Relaxed structures from a DFT study of Pt on Mg's site in MgZn3Se4 (P-43m)

They can include metastable forms and reference structures, such as a clean host or a free molecule. Learned potentials proposed many of the starting structures, and made any amorphous part.

A periodic cell (Mg5PtSe24Zn18, charge +2), relaxed in r2SCAN with forces of up to 0.27 eV/Å left:
48
Lattice="-5.7376 -5.7376 5.7376 -5.7376 5.7376 5.7376 -5.7376 0 -11.4751" pbc="T T T"
Zn -8.75 0.107 -8.459
Se -7.24 1.511 -7.16
Zn -8.603 -2.913 -5.818
Mg -5.771 0.008 -5.682
Zn -8.573 2.932 -5.669
Se -10.113 -4.436 -4.402
Se -12.886 -1.496 -4.32
Se -7.274 -1.524 -4.293
Se -10.013 1.537 -4.277
Zn -11.521 -2.926 -2.887
Zn -2.907 -0.092 -2.892
Zn -8.616 -0.004 -2.885
Zn -11.418 2.964 -2.878
Zn -5.723 2.852 -2.837
Se -15.617 -1.286 -1.559
Se -7.236 -4.272 -1.511
Se -10.005 -1.536 -1.532
Se -4.335 -1.447 -1.473
Se -12.891 1.516 -1.541
Se -7.223 1.456 -1.471
Se -10.016 4.311 -1.434
Mg -11.428 0.007 -0.059
Zn -8.607 -2.879 -0.003
Zn -8.606 2.86 -0.004
Mg -5.786 0.002 0.054
Se -7.197 4.314 1.428
Se -9.977 -4.272 1.508
Se -7.207 -1.54 1.53
Se -12.878 -1.441 1.469
Se -1.582 -1.263 1.546
Se -9.987 1.457 1.466
Se -4.325 1.519 1.529
Zn -11.489 2.85 2.832
Zn -5.684 -2.921 2.881
Zn -14.307 -0.09 2.889
Zn -8.596 -0.005 2.881
Zn -5.799 2.958 2.865
Se -9.942 -1.521 4.288
Se -4.316 -1.489 4.307
Se -7.2 1.537 4.274
Se -7.104 -4.433 4.396
Mg -11.439 0.013 5.681
Mg -5.734 0.058 5.733
Zn -8.627 2.941 5.671
Pt -5.729 5.48 5.72
Zn -8.608 -2.913 5.805
Se -9.962 1.509 7.162
Zn -8.45 0.091 8.446

A periodic cell (Mg5PtSe24Zn18, charge +2, atomic moments summing to 1.5 μB), relaxed in r2SCAN with forces of up to 0.22 eV/Å left:
48
Lattice="-5.7376 -5.7376 5.7376 -5.7376 5.7376 5.7376 -5.7376 0 -11.4751" pbc="T T T"
Se -7.256 1.503 -7.168
Zn -8.577 -2.896 -5.798
Mg -5.781 0 -5.705
Zn -8.591 2.924 -5.663
Se -10.015 -4.389 -4.272
Se -12.929 -1.502 -4.279
Se -7.255 -1.517 -4.278
Se -10.006 1.495 -4.287
Zn -2.945 -0.092 -2.954
Zn -14.252 0.08 -2.955
Zn -8.606 -0.006 -2.878
Zn -11.385 2.917 -2.876
Zn -11.52 -2.896 -2.841
Zn -5.731 2.851 -2.849
Se -7.2 -4.266 -1.476
Se -9.997 -1.516 -1.513
Se -4.317 -1.448 -1.477
Se -15.746 -1.323 -1.465
Se -12.893 1.506 -1.525
Se -7.218 1.458 -1.475
Se -10.013 4.295 -1.433
Zn -8.605 -2.882 -0.004
Mg -11.43 0.002 -0.039
Mg -5.781 -0.001 0.034
Zn -8.603 2.849 -0.007
Se -7.195 4.292 1.427
Se -10.01 -4.267 1.471
Se -7.214 -1.519 1.51
Se -12.893 -1.446 1.471
Se -1.466 -1.321 1.46
Se -9.989 1.461 1.468
Se -4.316 1.505 1.514
Zn -5.691 -2.899 2.837
Zn -11.478 2.849 2.842
Zn -14.264 -0.09 2.947
Zn -8.604 -0.005 2.87
Zn -2.956 0.081 2.947
Zn -5.82 2.913 2.866
Se -7.202 -4.39 4.272
Se -9.959 -1.511 4.269
Se -4.281 -1.504 4.273
Se -7.201 1.494 4.281
Pt -5.739 -5.718 5.737
Mg -11.431 0.001 5.7
Mg -5.736 0.009 5.735
Zn -8.614 2.922 5.656
Zn -8.633 -2.891 5.785
Se -9.953 1.504 7.165

A periodic cell (Mg5PtSe24Zn18, charge +4), relaxed in r2SCAN with forces of up to 0.26 eV/Å left:
48
Lattice="-5.7376 -5.7376 5.7376 -5.7376 5.7376 5.7376 -5.7376 0 -11.4751" pbc="T T T"
Se -7.231 1.503 -7.173
Zn -8.528 -2.802 -5.84
Mg -5.762 0.003 -5.684
Zn -8.566 2.856 -5.611
Se -10.053 -4.349 -4.336
Se -7.246 -1.506 -4.257
Se -9.998 1.452 -4.277
Se -12.963 -1.467 -4.236
Zn -2.96 -0.13 -2.946
Zn -11.549 -2.826 -2.805
Zn -8.585 -0.015 -2.841
Zn -11.332 2.846 -2.844
Zn -5.739 2.84 -2.843
Se -7.218 -4.276 -1.512
Se -9.975 -1.528 -1.497
Se -4.323 -1.453 -1.461
Se -12.908 1.508 -1.51
Se -7.221 1.473 -1.467
Se -15.823 -1.354 -1.379
Se -10.023 4.3 -1.445
Zn -8.6 -2.923 -0.006
Mg -11.419 0.003 -0.042
Mg -5.792 0.005 0.037
Zn -8.605 2.858 -0.005
Se -1.402 -1.363 1.385
Se -7.189 4.298 1.441
Se -9.989 -4.272 1.502
Se -12.888 -1.454 1.453
Se -7.232 -1.527 1.491
Se -9.984 1.472 1.461
Se -4.304 1.509 1.504
Zn -5.657 -2.823 2.79
Zn -8.623 -0.016 2.836
Zn -11.469 2.838 2.835
Zn -5.873 2.849 2.838
Zn -14.247 -0.135 2.941
Zn -2.924 0.121 2.923
Se -9.963 -1.507 4.249
Se -4.249 -1.469 4.231
Se -7.154 -4.348 4.327
Se -7.212 1.453 4.271
Zn -8.643 2.858 5.602
Pt -5.747 -5.69 5.743
Mg -11.448 -0.001 5.679
Mg -5.737 -0.011 5.735
Zn -8.678 -2.808 5.829
Se -9.979 1.502 7.165
Zn -8.549 0.123 8.543

A periodic cell (Mg5PtSe24Zn18), relaxed in r2SCAN with forces of up to 0.26 eV/Å left:
48
Lattice="-5.7376 -5.7376 5.7376 -5.7376 5.7376 5.7376 -5.7376 0 -11.4751" pbc="T T T"
Se -7.279 1.524 -7.173
Mg -5.82 -0.009 -5.753
Zn -8.643 -2.999 -5.734
Zn -8.633 3.022 -5.738
Se -12.879 -1.552 -4.329
Se -7.266 -1.522 -4.289
Se -10.025 1.559 -4.298
Se -9.943 -4.491 -4.208
Zn -2.978 -0.061 -2.992
Zn -14.205 0.04 -2.999
Zn -11.453 -2.993 -2.908
Zn -8.64 0.007 -2.913
Zn -5.722 2.857 -2.857
Zn -11.479 3.01 -2.915
Se -10.006 -1.513 -1.521
Se -4.326 -1.445 -1.491
Se -15.673 -1.231 -1.535
Se -7.218 1.442 -1.487
Se -12.884 1.51 -1.53
Se -7.15 -4.265 -1.418
Se -10.001 4.276 -1.421
Zn -8.606 -2.869 -0.002
Mg -11.445 0.002 -0.045
Mg -5.768 -0.002 0.042
Zn -8.603 2.831 -0.004
Se -10.062 -4.266 1.413
Se -7.209 4.278 1.417
Se -7.205 -1.516 1.52
Se -12.887 -1.445 1.487
Se -1.53 -1.221 1.524
Se -9.991 1.445 1.481
Se -4.327 1.509 1.521
Zn -5.753 -2.997 2.9
Zn -8.573 0.007 2.907
Zn -11.489 2.856 2.852
Zn -5.731 3.009 2.904
Zn -14.235 -0.06 2.987
Zn -3.005 0.041 2.989
Se -7.27 -4.492 4.203
Se -4.329 -1.554 4.321
Se -9.947 -1.519 4.286
Se -7.185 1.559 4.291
Pt -5.733 -5.728 5.731
Zn -8.566 -2.997 5.727
Mg -11.392 -0.005 5.75
Mg -5.735 0.028 5.733
Zn -8.569 3.029 5.729
Se -9.925 1.528 7.163

A periodic cell (Mg5PtSe24Zn18, atomic moments summing to 1.5 μB), relaxed in r2SCAN with forces of up to 0.29 eV/Å left:
48
Lattice="-5.7376 -5.7376 5.7376 -5.7376 5.7376 5.7376 -5.7376 0 -11.4751" pbc="T T T"
Zn -8.683 0.059 -8.526
Se -7.212 1.496 -7.181
Zn -8.646 -2.909 -5.748
Mg -5.752 0.005 -5.715
Zn -8.596 2.936 -5.737
Se -10.081 -4.365 -4.349
Se -12.902 -1.479 -4.303
Se -7.239 -1.491 -4.28
Se -10.009 1.527 -4.279
Zn -11.474 -2.92 -2.905
Zn -8.625 0.004 -2.89
Zn -11.474 2.935 -2.875
Zn -5.727 2.863 -2.859
Zn -2.851 -0.007 -2.848
Se -15.63 -1.399 -1.578
Se -7.221 -4.272 -1.492
Se -10.007 -1.496 -1.497
Se -4.3 -1.45 -1.482
Se -12.922 1.502 -1.486
Se -7.213 1.458 -1.474
Se -10.003 4.292 -1.45
Zn -8.605 -2.875 -0.003
Mg -11.46 0.002 -0.028
Mg -5.753 -0.001 0.025
Zn -8.604 2.863 -0.004
Se -7.21 4.295 1.446
Se -9.991 -4.272 1.487
Se -7.204 -1.499 1.496
Se -12.913 -1.448 1.478
Se -9.996 1.46 1.467
Se -4.291 1.498 1.481
Se -1.568 -1.39 1.559
Zn -14.363 -0.008 2.845
Zn -5.736 -2.924 2.902
Zn -8.586 0.004 2.883
Zn -11.483 2.861 2.852
Zn -5.738 2.935 2.864
Se -7.134 -4.366 4.348
Se -9.973 -1.488 4.276
Se -4.305 -1.477 4.293
Se -7.2 1.527 4.273
Zn -8.568 -2.91 5.742
Mg -11.46 0.007 5.711
Mg -5.736 0.042 5.734
Zn -8.612 2.937 5.731
Pt -5.726 5.465 5.725
Se -9.997 1.497 7.176
Zn -8.518 0.062 8.513

A periodic cell (Mg5PtSe24Zn18, charge -2), relaxed in r2SCAN with forces of up to 0.22 eV/Å left:
48
Lattice="-5.7376 -5.7376 5.7376 -5.7376 5.7376 5.7376 -5.7376 0 -11.4751" pbc="T T T"
Se -7.193 1.448 -7.239
Se -10.03 4.281 -7.176
Mg -5.73 0.009 -5.766
Zn -8.631 2.868 -5.812
Zn -8.649 -2.909 -5.7
Se -10.023 -4.29 -4.289
Se -7.189 -1.448 -4.269
Se -10.011 1.476 -4.269
Zn -11.436 -2.909 -2.92
Zn -8.61 0.01 -2.881
Zn -11.548 2.894 -2.904
Zn -5.739 -2.843 -2.846
Zn -14.38 -0.066 -2.829
Zn -2.829 0.046 -2.839
Se -4.246 -1.47 -1.464
Se -10.012 -1.438 -1.463
Se -12.962 1.46 -1.46
Se -7.192 1.482 -1.477
Se -10.005 4.261 -1.48
Se -7.201 -4.252 -1.449
Zn -8.603 -2.829 -0.004
Mg -11.502 0.011 0.007
Mg -5.711 0.008 -0.01
Zn -8.603 2.886 -0.004
Se -10.007 -4.251 1.443
Se -12.966 -1.468 1.461
Se -7.199 -1.44 1.461
Se -10.017 1.483 1.471
Se -4.245 1.455 1.452
Se -7.208 4.262 1.477
Zn -11.47 -2.842 2.839
Zn -2.826 -0.074 2.818
Zn -14.386 0.046 2.836
Zn -5.775 -2.91 2.918
Zn -8.601 0.01 2.874
Zn -5.663 2.886 2.89
Se -7.19 -4.292 4.286
Se -4.275 -1.479 4.276
Se -10.023 -1.446 4.263
Se -7.202 1.477 4.264
Pt -5.721 -5.712 5.721
Zn -8.562 -2.906 5.693
Mg -5.738 -0.006 5.735
Mg -11.482 0.008 5.763
Zn -8.58 2.868 5.81
Se -7.198 -1.479 7.195
Se -10.021 1.449 7.235
Se -7.17 4.29 7.155

A periodic cell (Mg5PtSe24Zn18, charge -1, atomic moments summing to 0.8 μB), relaxed in r2SCAN with forces of up to 0.21 eV/Å left:
48
Lattice="-5.7376 -5.7376 5.7376 -5.7376 5.7376 5.7376 -5.7376 0 -11.4751" pbc="T T T"
Se -7.243 1.479 -7.206
Mg -5.778 -0.001 -5.761
Zn -8.631 2.944 -5.776
Zn -8.644 -2.957 -5.715
Se -7.227 -1.485 -4.278
Se -10.013 1.516 -4.287
Se -9.971 -4.364 -4.219
Zn -11.454 -2.943 -2.899
Zn -5.747 -2.869 -2.865
Zn -14.283 -0.03 -2.92
Zn -8.624 0.011 -2.897
Zn -2.909 -0.008 -2.923
Zn -11.507 2.944 -2.911
Se -10.011 -1.467 -1.489
Se -4.29 -1.456 -1.481
Se -12.924 1.482 -1.5
Se -7.207 1.464 -1.48
Se -10.005 4.269 -1.451
Se -7.177 -4.257 -1.427
Zn -8.608 -2.843 -0.001
Mg -11.475 0.012 -0.018
Mg -5.74 0.005 0.015
Zn -8.605 2.862 -0.004
Se -10.038 -4.258 1.424
Se -7.207 4.271 1.446
Se -12.924 -1.456 1.474
Se -7.2 -1.474 1.491
Se -1.481 -1.35 1.48
Se -10.002 1.464 1.477
Se -4.288 1.476 1.491
Zn -5.757 -2.956 2.9
Zn -11.464 -2.865 2.86
Zn -14.303 -0.008 2.918
Zn -8.586 0.009 2.894
Zn -2.92 -0.033 2.906
Zn -5.705 2.94 2.899
Se -7.249 -4.367 4.225
Se -9.989 -1.479 4.274
Se -4.306 -1.522 4.305
Se -7.198 1.517 4.283
Pt -5.721 -5.7 5.721
Zn -8.575 -2.951 5.71
Mg -5.735 0.015 5.733
Mg -11.434 0.005 5.759
Zn -8.571 2.957 5.767
Se -7.165 -1.52 7.159
Se -9.959 1.486 7.197
Se -9.972 -1.372 9.972

A periodic cell (Mg5PtSe24Zn18, charge +1, atomic moments summing to 0.8 μB), relaxed in r2SCAN with forces of up to 0.28 eV/Å left:
48
Lattice="-5.7376 -5.7376 5.7376 -5.7376 5.7376 5.7376 -5.7376 0 -11.4751" pbc="T T T"
Zn -8.747 0.105 -8.454
Se -7.247 1.53 -7.152
Zn -8.623 -2.944 -5.776
Mg -5.777 0.008 -5.706
Mg -11.465 0.061 -5.742
Zn -8.595 2.994 -5.699
Pt -11.461 5.472 -5.746
Se -10.059 -4.447 -4.333
Se -12.872 -1.508 -4.326
Se -7.264 -1.516 -4.292
Se -10.006 1.557 -4.286
Zn -14.18 0.086 -3.028
Zn -11.486 -2.945 -2.894
Zn -8.619 0.008 -2.897
Zn -2.907 -0.044 -2.903
Zn -11.436 2.978 -2.882
Zn -5.714 2.861 -2.842
Se -15.619 -1.279 -1.584
Se -7.199 -4.263 -1.479
Se -9.999 -1.518 -1.525
Se -4.32 -1.435 -1.482
Se -12.885 1.516 -1.529
Se -7.217 1.461 -1.475
Se -10 4.31 -1.434
Zn -8.601 -2.874 -0.002
Mg -11.427 0.009 -0.049
Mg -5.773 0.006 0.046
Zn -8.601 2.863 -0.002
Se -7.203 4.313 1.429
Se -10.002 -4.263 1.477
Se -7.198 -1.523 1.525
Se -12.874 -1.432 1.482
Se -9.981 1.461 1.474
Se -4.318 1.519 1.521
Se -1.576 -1.264 1.572
Zn -11.482 2.86 2.843
Zn -5.709 -2.946 2.896
Zn -14.291 -0.047 2.901
Zn -8.577 0.008 2.892
Zn -5.77 2.979 2.872
Se -7.143 -4.45 4.337
Se -9.936 -1.509 4.291
Se -4.316 -1.503 4.315
Se -7.191 1.557 4.283
Mg -11.421 0.013 5.705
Zn -8.6 2.987 5.703
Zn -8.577 -2.942 5.771
Se -9.947 1.523 7.161

A periodic cell (Mg5PtSe24Zn18, charge +1, atomic moments summing to 2.3 μB), relaxed in r2SCAN with forces of up to 0.23 eV/Å left:
48
Lattice="-5.7376 -5.7376 5.7376 -5.7376 5.7376 5.7376 -5.7376 0 -11.4751" pbc="T T T"
Zn -8.614 0.045 -8.596
Se -7.217 1.488 -7.191
Zn -8.594 -2.859 -5.778
Mg -5.746 0.003 -5.717
Zn -8.604 2.873 -5.692
Se -10.027 -4.289 -4.295
Se -7.225 -1.488 -4.271
Se -10.008 1.464 -4.268
Zn -11.503 -2.861 -2.857
Zn -8.601 -0.008 -2.866
Zn -2.888 -0.041 -2.882
Zn -11.423 2.882 -2.868
Zn -5.736 2.858 -2.861
Se -7.216 -4.269 -1.49
Se -9.999 -1.491 -1.486
Se -4.289 -1.461 -1.468
Se -15.759 -1.432 -1.45
Se -12.928 1.492 -1.491
Se -7.209 1.464 -1.47
Se -10.004 4.286 -1.459
Zn -8.605 -2.879 -0.004
Mg -11.457 0.002 -0.022
Mg -5.753 0.002 0.018
Zn -8.604 2.858 -0.004
Se -1.452 -1.438 1.444
Se -9.994 -4.268 1.484
Se -12.922 -1.465 1.46
Se -7.212 -1.492 1.48
Se -10 1.465 1.463
Se -4.283 1.49 1.488
Se -7.204 4.284 1.453
Zn -5.708 -2.86 2.851
Zn -14.318 -0.042 2.872
Zn -8.61 -0.009 2.859
Zn -11.474 2.858 2.854
Zn -5.787 2.879 2.864
Se -7.181 -4.289 4.289
Se -9.986 -1.488 4.265
Se -4.256 -1.464 4.25
Se -7.204 1.463 4.264
Pt -5.737 -5.731 5.737
Mg -11.464 0.003 5.712
Mg -5.736 -0.002 5.735
Zn -8.608 2.874 5.683
Zn -8.618 -2.863 5.77
Se -7.215 -1.466 7.216
Se -9.993 1.49 7.187
Zn -8.588 0.048 8.585

A periodic cell (Mg5PtSe24Zn18, charge +3, atomic moments summing to 0.7 μB), relaxed in r2SCAN with forces of up to 0.19 eV/Å left:
48
Lattice="-5.7376 -5.7376 5.7376 -5.7376 5.7376 5.7376 -5.7376 0 -11.4751" pbc="T T T"
Se -7.241 1.496 -7.17
Zn -8.554 -2.841 -5.825
Mg -5.764 0.006 -5.686
Zn -8.569 2.879 -5.631
Se -10.064 -4.373 -4.364
Se -12.926 -1.484 -4.268
Se -7.254 -1.506 -4.269
Se -10.014 1.492 -4.274
Zn -14.244 0.093 -2.965
Zn -2.935 -0.113 -2.925
Zn -8.605 -0.005 -2.863
Zn -11.379 2.903 -2.859
Zn -11.535 -2.885 -2.842
Zn -5.73 2.847 -2.841
Se -7.233 -4.273 -1.51
Se -9.995 -1.53 -1.516
Se -4.327 -1.452 -1.467
Se -15.725 -1.334 -1.451
Se -12.905 1.512 -1.524
Se -7.221 1.464 -1.471
Se -10.02 4.302 -1.441
Zn -8.605 -2.891 -0.004
Mg -11.425 0.007 -0.05
Mg -5.788 0.004 0.044
Zn -8.605 2.857 -0.006
Se -1.483 -1.324 1.443
Se -7.191 4.303 1.437
Se -9.981 -4.271 1.502
Se -12.885 -1.451 1.459
Se -7.215 -1.532 1.514
Se -9.987 1.466 1.464
Se -4.304 1.507 1.515
Zn -5.669 -2.883 2.833
Zn -11.48 2.845 2.836
Zn -5.831 2.894 2.846
Zn -14.275 -0.118 2.918
Zn -8.607 -0.005 2.857
Zn -2.957 0.092 2.956
Se -9.961 -1.501 4.265
Se -4.281 -1.485 4.263
Se -7.198 1.491 4.27
Se -7.152 -4.368 4.362
Zn -8.635 2.887 5.626
Mg -11.448 0.009 5.682
Mg -5.736 0.015 5.734
Pt -5.736 5.688 5.73
Zn -8.656 -2.838 5.817
Se -9.964 1.497 7.166

A periodic cell (Mg5PtSe24Zn18, charge -1, atomic moments summing to 0.8 μB), relaxed in r2SCAN with forces of up to 0.24 eV/Å left:
48
Lattice="-5.7376 -5.7376 5.7376 -5.7376 5.7376 5.7376 -5.7376 0 -11.4751" pbc="T T T"
Se -7.269 1.522 -7.205
Mg -5.798 0.048 -5.76
Zn -8.679 2.974 -5.776
Zn -8.645 -2.915 -5.705
Se -7.236 -1.438 -4.268
Se -10.043 1.538 -4.276
Se -9.94 -4.297 -4.161
Zn -11.478 -2.893 -2.886
Zn -8.644 0.047 -2.887
Zn -2.945 -0.002 -2.933
Zn -11.544 2.977 -2.915
Zn -5.771 -2.833 -2.848
Se -10.026 -1.423 -1.472
Se -4.308 -1.427 -1.463
Se -12.946 1.517 -1.489
Se -7.226 1.499 -1.47
Se -7.193 -4.224 -1.408
Se -10.032 4.294 -1.442
Zn -8.621 -2.801 0.011
Mg -11.5 0.05 -0.006
Mg -5.754 0.051 0.028
Zn -8.633 2.88 0.01
Se -10.06 -4.219 1.433
Se -12.954 -1.431 1.476
Se -7.222 -1.425 1.496
Se -1.457 -1.289 1.45
Se -10.031 1.495 1.495
Se -4.309 1.52 1.516
Se -7.228 4.29 1.454
Zn -5.772 -2.905 2.903
Zn -11.488 -2.824 2.875
Zn -8.614 0.043 2.909
Zn -2.917 -0.017 2.892
Zn -5.721 2.986 2.936
Zn -14.307 -0.008 2.95
Se -7.311 -4.298 4.189
Se -4.311 -1.489 4.31
Se -10.013 -1.444 4.29
Se -7.218 1.543 4.296
Pt -5.743 -5.408 5.739
Zn -8.598 -2.916 5.742
Mg -5.759 0.034 5.742
Mg -11.452 0.042 5.779
Zn -8.57 2.997 5.787
Se -7.203 -1.476 7.188
Se -9.978 1.531 7.211
Zn -8.601 0.003 8.601
Se -10.048 -1.294 10.041

A periodic cell (Mg5PtSe24Zn18, charge -1, atomic moments summing to 0.8 μB), relaxed in r2SCAN:
48
Lattice="-5.7376 -5.7376 5.7376 -5.7376 5.7376 5.7376 -5.7376 0 -11.4751" pbc="T T T"
Se -7.21 1.505 -7.238
Se -10.113 4.391 -7.012
Zn -8.565 -2.761 -5.798
Zn -8.631 2.915 -5.763
Mg -5.731 0.065 -5.748
Pt -11.315 5.581 -5.128
Se -9.873 -4.148 -4.288
Se -7.19 -1.389 -4.261
Se -10 1.495 -4.267
Zn -11.47 -2.853 -2.931
Zn -11.478 2.946 -2.93
Zn -5.776 -2.828 -2.84
Zn -14.428 0.024 -2.751
Zn -8.618 0.041 -2.844
Zn -2.854 0.115 -2.76
Se -10.023 -1.439 -1.461
Se -12.927 1.512 -1.464
Se -10.014 4.301 -1.46
Se -7.225 -4.248 -1.44
Se -4.322 -1.417 -1.445
Se -7.225 1.513 -1.431
Zn -8.625 -2.832 0.021
Mg -11.497 0.03 0.008
Zn -8.632 2.914 0.04
Mg -5.752 0.057 0.064
Se -10.024 -4.227 1.493
Se -1.613 -1.562 1.466
Se -12.944 -1.457 1.475
Se -7.234 -1.43 1.494
Se -10.043 1.504 1.493
Se -4.311 1.571 1.52
Se -7.264 4.309 1.543
Zn -14.37 0.016 2.837
Zn -2.9 0.037 2.835
Zn -11.489 -2.831 2.895
Zn -8.641 0.025 2.889
Zn -5.851 -2.892 2.966
Zn -5.754 2.976 2.985
Se -10.045 -1.422 4.306
Se -4.317 -1.412 4.266
Se -7.252 1.495 4.298
Se -7.167 -4.303 4.407
Zn -8.586 -2.863 5.714
Zn -8.744 2.823 5.737
Mg -11.533 0.01 5.793
Mg -5.781 0.024 5.78
Se -7.273 -1.419 7.258
Se -10.095 1.465 7.279

A periodic cell (Mg5PtSe24Zn18, charge -2), relaxed in r2SCAN with forces of up to 0.26 eV/Å left:
48
Lattice="-5.7376 -5.7376 5.7376 -5.7376 5.7376 5.7376 -5.7376 0 -11.4751" pbc="T T T"
Se -7.221 1.462 -7.304
Se -9.926 -1.471 -7.234
Zn -8.642 2.879 -5.856
Mg -5.781 0.015 -5.816
Zn -8.57 -2.856 -5.704
Se -10.035 1.469 -4.353
Se -9.987 -4.284 -4.34
Se -7.181 -1.432 -4.253
Zn -11.432 -2.925 -2.966
Zn -11.544 2.933 -3.011
Zn -8.66 0.027 -2.909
Zn -3.007 -0.022 -2.911
Zn -5.776 -2.896 -2.843
Se -12.949 1.496 -1.551
Se -7.279 -4.248 -1.455
Se -4.347 -1.492 -1.459
Se -10.05 -1.445 -1.517
Se -7.254 1.494 -1.502
Se -10.042 4.268 -1.523
Mg -11.516 0.03 -0.06
Zn -8.632 -2.762 0.028
Mg -5.852 -0.027 0.01
Zn -8.653 2.894 -0.026
Se -10.107 -4.235 1.395
Se -12.984 -1.455 1.404
Se -10.061 1.486 1.436
Se -7.225 -1.491 1.496
Se -4.35 1.447 1.45
Se -7.266 4.272 1.469
Zn -2.821 -0.06 2.712
Zn -11.524 -2.829 2.834
Zn -14.388 0.027 2.816
Zn -8.624 -0.028 2.787
Zn -5.742 2.878 2.893
Zn -5.186 -3.626 3.603
Se -7.528 -4.202 4.15
Se -7.256 1.467 4.239
Se -10.118 -1.393 4.25
Pt -5.675 -5.345 5.323
Mg -5.749 -0.033 5.637
Zn -8.733 -2.868 5.715
Mg -11.543 0.057 5.779
Zn -8.565 2.939 5.767
Se -7.084 4.413 7.004
Se -7.181 -1.532 7.108
Se -9.946 1.444 7.184
Zn -8.567 -0.107 8.537
Se -10.023 -1.444 9.958

A periodic cell (Mg5PtSe24Zn18, charge -2), relaxed in r2SCAN:
48
Lattice="-5.7376 -5.7376 5.7376 -5.7376 5.7376 5.7376 -5.7376 0 -11.4751" pbc="T T T"
Se -7.045 -1.261 -10.151
Zn -8.513 -0.012 -8.695
Se -7.24 1.464 -7.163
Zn -9.447 -3.513 -6.304
Zn -8.693 2.908 -5.785
Pt -11.284 -5.032 -5.706
Mg -11.448 0.02 -5.741
Mg -5.809 -0.018 -5.661
Se -12.901 -1.483 -4.3
Se -7.282 -1.474 -4.263
Se -10.033 1.508 -4.237
Se -9.842 -4.216 -3.938
Zn -5.811 -2.754 -2.857
Zn -8.589 -0.007 -2.876
Zn -2.855 0.002 -2.881
Zn -11.573 2.973 -2.936
Zn -11.5 -2.901 -2.827
Se -4.247 -1.442 -1.452
Se -13.014 1.498 -1.524
Se -7.207 1.516 -1.466
Se -7.175 -4.242 -1.39
Se -15.797 -1.375 -1.413
Se -10.079 -1.37 -1.416
Se -10.06 4.225 -1.384
Zn -8.657 -2.815 -0.034
Mg -11.573 0.099 0.035
Mg -5.708 0.062 -0.023
Zn -8.613 2.86 0.043
Se -7.258 -1.369 1.399
Se -4.227 1.502 1.438
Se -10.011 -4.246 1.451
Se -12.967 -1.469 1.484
Se -10.053 1.514 1.522
Se -7.178 4.261 1.477
Zn -5.801 -2.807 2.761
Zn -11.457 -2.837 2.857
Zn -8.616 0.059 2.894
Zn -5.633 2.913 2.915
Zn -14.318 -0.097 3.014
Se -4.326 -1.384 4.138
Se -7.191 -4.245 4.157
Se -9.998 -1.437 4.281
Se -7.184 1.514 4.278
Zn -8.513 -2.901 5.686
Mg -11.434 0.038 5.79
Zn -8.505 2.985 5.797
Se -9.948 1.52 7.2
Zn -8.604 -0.092 8.6

A periodic cell (Mg5PtSe24Zn18, charge -1, atomic moments summing to 0.8 μB), relaxed in r2SCAN with forces of up to 0.27 eV/Å left:
48
Lattice="-5.7376 -5.7376 5.7376 -5.7376 5.7376 5.7376 -5.7376 0 -11.4751" pbc="T T T"
Se -7.095 -1.282 -10.114
Zn -8.542 -0.001 -8.657
Se -7.283 1.515 -7.147
Zn -9.309 -3.482 -6.247
Pt -11.19 -5.169 -5.817
Mg -11.448 0.015 -5.731
Mg -5.836 0.005 -5.662
Zn -8.694 2.957 -5.713
Se -7.296 -1.483 -4.285
Se -10.037 1.516 -4.241
Se -9.849 -4.248 -3.965
Zn -5.817 -2.754 -2.873
Zn -8.581 -0.009 -2.89
Zn -2.903 -0.017 -2.912
Zn -11.54 2.99 -2.928
Zn -11.505 -2.889 -2.792
Se -4.278 -1.428 -1.453
Se -12.967 1.486 -1.538
Se -7.223 1.504 -1.465
Se -7.163 -4.234 -1.385
Se -10.058 -1.399 -1.434
Se -10.06 4.265 -1.384
Zn -8.654 -2.83 -0.02
Mg -11.532 0.081 0.03
Mg -5.722 0.077 0.005
Zn -8.633 2.855 0.027
Se -7.263 -1.381 1.411
Se -7.203 4.278 1.449
Se -10.029 -4.244 1.454
Se -12.952 -1.442 1.505
Se -10.045 1.512 1.522
Se -4.254 1.533 1.494
Zn -5.785 -2.8 2.746
Zn -11.473 -2.859 2.874
Zn -8.613 0.059 2.892
Zn -5.727 2.948 2.916
Zn -14.271 -0.084 3.058
Se -7.188 -4.274 4.118
Se -4.322 -1.426 4.172
Se -9.978 -1.466 4.27
Se -7.185 1.511 4.292
Zn -8.548 -2.93 5.683
Mg -11.419 0.021 5.768
Zn -8.528 2.985 5.773
Se -7.169 -1.52 7.168
Se -9.951 1.523 7.182
Zn -8.566 -0.039 8.545
Se -10.053 -1.304 10.047
